Simulation summary

formula, space group, case, functional, remark, work function minus that of the bare surface [eV]
Cu (copper), "Fm-3m, #225", "Si atom adsorption on the (111) surface, Si adsorption midway between close-packed steps (type B, triangular microfacet), 3-fold coordinated by terrace Cu, Si–Si spacing 7.6 Å in the step direction, unreconstructed vicinal (332) with 11.7 Å terraces", DFT (PBEsol), converged only to about 0.04 eV, 0.05